First-principles data

Within r2SCAN+rVV10//rev-vdW-DF2, the bond-breaking step that turns adsorbed CH3O into adsorbed HCHO plus hydrogen adatom on Si/Ti-terminated Ti5Si3(0001) (remark: not checked against measurements; run without spin, with rev-vdW-DF2's change with spin added; the program warned about an electronic state) is found to have a reaction energy (each species adsorbed separately) of -0.77 eV.
Within RPBE//r2SCAN+rVV10, the ligand transfer F* + Htfac → tfac* + HF (tfac = trifluoroacetylacetonate), which hands tfac to a top Li atom (originally bonded to 5 F) on (100) facet of LiF (1.18 nm² surface cell) (remark: not checked against measurements; the ligand ends on another atom) is found to have a reaction energy (from the separated reactants to the separated products) of 1.26 eV.
Within rev-vdW-DF2 on r2SCAN+rVV10 geometries, the reaction Zn-O + H2 → Zn-H + H-O of one molecule with one Zn-O bond in non-crystalline Zn2SiO4 (lowest of all such bonds tested) (remark: the same calculation in r2SCAN+rVV10 missed its lab check on reaction energies; a learned potential made the glass; the search is unsure in glasses with a metal; reducing the cations instead may be far more favourable) is found to have a reaction energy (from the free gas and the empty glass, negative if favourable) of -0.64 eV.
Within r2SCAN+rVV10//rev-vdW-DF2, AlH(acac)* → AlH* + acac* over the Al-terminated Ni2Al3(10-11) slab (acac: acetylacetonate) (remark: this method puts whole depositions too far uphill) is found to have a reaction energy (each species adsorbed separately) of 0.10 eV.
Within rev-vdW-DF2, the reaction TaCp2N* → TaCpN* + (Cp)* on N-terminated ε-TaN(10-11) (remark: this method puts whole depositions too far uphill; an adsorbate's ring lies on the surface, and has nearly left its metal) is found to have a reaction energy (each species adsorbed separately) of -0.80 eV.
Within r2SCAN+rVV10, the etch step *ZnF2 + HCl(g) → *ZnF2-Cl + H (on 1 F), where Cl is shared with Zn (HCl splitting its H-Cl bond) on fluorinated wurtzite ZnO(0001), with 5.6 bridging F per nm² (1.08 nm² cell) (remark: not checked against measurements; other bonds change too; the polar slab has an unscreened field; the product isn't quite the equation's) is found to have a reaction energy (from the separated reactants to the product) of -1.20 eV.
The reaction Si-O + NH3 → Si-NH2 + H-O of one molecule with one Si-O bond in non-crystalline Y2Si2O7 (lowest of all such bonds tested) was studied in r2SCAN on r2SCAN+rVV10 geometries (remark: the same calculation in r2SCAN+rVV10 missed its lab check on reaction energies; a learned potential made the glass; the search is unsure in glasses with a metal), where its reaction energy (from the free gas and the empty glass, negative if favourable) equals 0.30 eV.
Within RPBE//rev-vdW-DF2, the reaction CH3C(CH)NH2* → CH3C(C)NH2* + H* on Co/Si-terminated CoSi2(110) (remark: not checked against measurements) is found to have a reaction energy (each species adsorbed separately) of 0.34 eV.
Within RPBE//rev-vdW-DF2, the reaction ZrCpCl3* → Zr(cyclo[CCHCHCHCH])Cl3* + H* on Al-terminated D023-ZrAl3(110) (remark: this method puts whole depositions too far uphill) is found to have a reaction energy (each species adsorbed separately) of -0.05 eV.
N2* → 2 N* on NH-precovered Mo(321) (12.6 NH/nm²) (surface cell area 1.11 nm²) was studied in r2SCAN+rVV10//rev-vdW-DF2 (remark: not checked against measurements), where its reaction energy (each species adsorbed separately) equals -2.11 eV.
the reaction dmbd* → CH3C(CH)C(CH2)CH3* + H* on Al/Ru-terminated RuAl(110) (dmbd: 2,3-dimethylbutadiene) was studied in RPBE//rev-vdW-DF2 (remark: not checked against measurements), where its reaction energy (each species adsorbed separately) equals 0.07 eV.
The ligand transfer F* + SiCl(CH3)3 → Cl* + SiF(CH3)3, which hands Cl to a top Hf atom (originally bonded to 5 F and 3 O) on fluorinated (-111) surface of monoclinic HfO2 with 18.3 F atoms per nm² (1.31 nm² surface cell) was studied in r2SCAN+rVV10 (remark: not checked against measurements; a surface atom is also pulled from its site; the starting site has a lower form; the surface is metastable, as it has a lower form), where its reaction energy (from the separated reactants to the adsorbed products, before desorption) equals 0.19 eV.
Within RPBE//r2SCAN+rVV10, the ligand transfer O* + CCl4 → O-CCl3* + Cl*, which hands Cl to a top Y atom (originally bonded to 5 O) on clean bixbyite Y2O3(111) (1.94 nm² surface cell) (remark: not checked against measurements; the ligand ends on another atom) is found to have a reaction energy (from the separated reactants to the product) of -2.78 eV.
the dissociation of adsorbed HCOOH into adsorbed COOH and H on Ru(10-15) with 1.8 preadsorbed Cp ligands per nm² (surface cell area 1.69 nm²) was studied in RPBE//rev-vdW-DF2 (remark: not checked against measurements), where its reaction energy (each species adsorbed separately) equals -0.63 eV.
The reaction Al-O + H2 → Al-H + H-O of one molecule with one Al-O bond in non-crystalline HfAl2O5 (local environment of one typical 1.79 Å bond: 4 O around the attacked Al, 1 Al and 2 Hf around the leaving O, whose remaining bonds make 120° and 128° with that bond) was studied in rev-vdW-DF2 on r2SCAN+rVV10 geometries (remark: the same calculation in r2SCAN+rVV10 missed its lab check on reaction energies; a learned potential made the glass; other bonds change too; the search is unsure in glasses with a metal; the attacked bond doesn't fully break), where its reaction energy (from the free gas and the empty glass, negative if favourable) equals 2.05 eV.
Within rev-vdW-DF2//r2SCAN+rVV10, the reaction I* + H* → HI(g) (recombinative desorption) at two neighbouring top atoms (Ge-I and Ge-H) on H-terminated Ge(111) except at the reaction site (1.25 nm² surface cell) (remark: not checked against measurements) is found to have a reaction energy (to the separated products) of 2.26 eV.
The ligand transfer O* + Hacnac → O-H* + acnac* (acnac = 4-iminopent-2-en-2-olate), which hands acnac to a top Mg atom (originally bonded to 5 O) on clean MgO(100) surface (1.41 nm² surface cell) was studied in RPBE//r2SCAN+rVV10 (remark: not checked against measurements; the ligand ends on another atom), where its reaction energy (from the separated reactants to the product) equals 0.35 eV.
the reaction C5H6* → C5H5* + H* on the Cu(111) surface was studied in RPBE//rev-vdW-DF2 (remark: not checked against measurements), where its reaction energy (each species adsorbed separately) equals -0.25 eV.
Within optB88-vdW//rev-vdW-DF2, the reaction Rh(acac)(cod)* + O* → Rh(cod)* + CH3C(O)2CHC(CH3)O* on Rh(211) (acac: acetylacetonate, cod: 1,5-cyclooctadiene) (remark: this method puts whole depositions too far uphill) is found to have a reaction energy (each species adsorbed separately) of 0.10 eV.
The reaction Ti(NMe2)3* → Ti(NMe2)2* + NMe2* (further dissociation; following Ti(NMe2)4 → Ti(NMe2)3* + NMe2*; the grafted Ti is bonded to three Ta of the surface) on adsorbate-free Ta(110) (1.23 nm² surface cell) was studied in RPBE//r2SCAN+rVV10 (remark: not checked against measurements; the starting surface has a lower form), where its reaction energy (to the product, at the best site found) equals 0.42 eV.
the reaction Ni(dmap)* → Ni* + dmap* on Al/Ni-terminated NiAl(110) precovered with 5.3 Al(CH3) per nm² (0.94 nm² cell, dmap: 1-dimethylamino-2-propoxide) was studied in rev-vdW-DF2 (remark: this method puts whole depositions too far uphill; an adsorbed state may be short-lived), where its reaction energy (each species adsorbed separately) equals -0.56 eV.
Within optB88-vdW//rev-vdW-DF2, N(CH3)2* + SiBr* formation from SiBrN(CH3)2* on the (210) plane of HfSi with a terminating Si layer (unit cell edges b < c < a) (remark: not checked against measurements) is found to have a reaction energy (each species adsorbed separately) of 0.41 eV.
SiH3Cl* → SiH2Cl* + H* on the Si-terminated Mo3Si(110) surface with 3.7 N(CH3)2/nm² preadsorbed (surface cell area 1.35 nm²) was studied in RPBE//rev-vdW-DF2 (remark: not checked against measurements; an adsorbed state may be short-lived; the layer rearranges into a higher form than its reference, and a lower one may exist; the search may have missed a lower arrangement of the layer), where its reaction energy (each species adsorbed separately) equals 0.16 eV.
The reaction PHC(CH3)3* → PC(CH3)3* + H* (decomposition of an adsorbed fragment; the group's H moves to a surface Ge atom that is three or more bonds from its site, and its P atom bonds to a surface Si atom that is two bonds from its site) at the two atoms of one dimer (Si-PHC(CH3)3 and Si-H) on otherwise clean Si0.5Ge0.5(001)-(2×1) coherently strained to Si (−2.0% strain) (2.36 nm² surface cell) was studied in rev-vdW-DF2//r2SCAN+rVV10 (remark: not checked against measurements; one random arrangement of the alloy), where its reaction energy equals -0.08 eV and its reaction energy (to the product, at the best site found) equals -0.32 eV.
Within optB88-vdW//rev-vdW-DF2, the bond-breaking step that turns adsorbed HCO into adsorbed CO plus hydrogen adatom on Hf/N-terminated HfN(100) (remark: not checked against measurements) is found to have a reaction energy (each species adsorbed separately) of 0.28 eV.
the reaction SiOC(CH3)(CHC(CH3)(O))* → acac* + Si* on Sc/Si-terminated ScSi(010) (axes c < a < b) (acac: acetylacetonate) was studied in rev-vdW-DF2 (remark: not checked against measurements), where its reaction energy (each species adsorbed separately) equals -0.85 eV.
The reaction Ga(CH3)3(g) + H* → Ga(CH3)2* + CH4(g) (exchange with a surface group; the molecule's C atom bonds to the surface group's H atom, and the rest of the molecule stays on the surface) at a surface P atom on H-covered GaP(001)-2×2 (one H on each dimer, 1.18 nm² cell) was studied in r2SCAN+rVV10 (remark: not checked against measurements), where its reaction energy (from the separated reactants to the separated products) equals -0.99 eV, its reaction energy (from the separated reactants to the separated products, at the best site found) equals -1.37 eV and its reaction energy (from the separated reactants to the adsorbed products, before desorption) equals -1.20 eV.
Within r2SCAN+rVV10, the reaction CH3* + H* → CH4(g) (recombinative desorption) at two bonded surface atoms (Al-CH3 and As-H) on otherwise pristine AlAs(110) surface (1.36 nm² supercell) (remark: not checked against measurements) is found to have a reaction energy (to the separated products) of 0.06 eV, a reaction energy (to the adsorbed products, before desorption) of -0.14 eV and a desorption energy of the gaseous product of 0.20 eV.
the reaction SiBrI* → SiI* + Br* on Si/Ti-terminated C54-TiSi2(131) (axes a < b < c) was studied in rev-vdW-DF2 (remark: not checked against measurements; a bond is so stretched that an adsorbate may be little more than its pieces), where its reaction energy (each species adsorbed separately) equals -0.53 eV.
Within rev-vdW-DF2//r2SCAN+rVV10, the etch step (*Cl)2(*O)TiCl2 → the surface without it + TiCl4(g) (TiCl4 leaving; once the site has reacted with 4 HCl) on pristine anatase TiO2(001) (1.28 nm² surface cell) (remark: not checked against measurements; it's only for a move to another site; the surface is metastable, as it has a lower form) is found to have a reaction energy (to the adsorbed products, before desorption) of 0.93 eV.
Within rev-vdW-DF2 on r2SCAN+rVV10 geometries, the reaction Se-Se + H2O → Se-OH + H-Se of one molecule with one Se-Se bond in non-crystalline As2Se3 (typical single bond, r = 2.37 Å, attacked Se (1 Se, 1 As), leaving Se (1 Se, 1 As, 101° to the bond)) (remark: the same calculation in r2SCAN+rVV10 missed its lab check on reaction energies; a learned potential made the glass) is found to have a reaction energy (from the free gas and the empty glass, negative if favourable) of 1.03 eV.
the reaction Al(Me-amd)(C2H5)* → Al(Me-amd)* + C2H5* on Al/Cu-terminated θ-CuAl2(101) (Me-amd: N,N'-dimethylacetamidinate) was studied in optB88-vdW//rev-vdW-DF2 (remark: this method puts whole depositions too far uphill), where its reaction energy (each species adsorbed separately) equals 0.26 eV.